EAM (force field) run on ZrTiNi4 in Cmmm (remark: doubtful: it relaxed to a cell whose proportions differ from the given one's by over 8%) finished: G_H = 44.41 GPa, E_VRH = 120.3 GPa, Poisson's ratio (Hill) = 0.354, isotropic aggregate V_P = 5.036 km s⁻¹, S-wave velocity of the polycrystalline material = 2.393 km s⁻¹, elastic Debye temperature θ_D = 337.9 K
SevenNet-0 (machine-learned potential) run on Hf2Zr2FeCoNi2 in #38, 1 + 1 superlattice finished: G_H = 17.86 GPa, E_VRH = 51.43 GPa, Poisson's ratio (Hill) = 0.439, isotropic aggregate V_P = 4.108 km s⁻¹, S-wave velocity of the polycrystalline material = 1.350 km s⁻¹, elastic Debye temperature θ_D = 180.3 K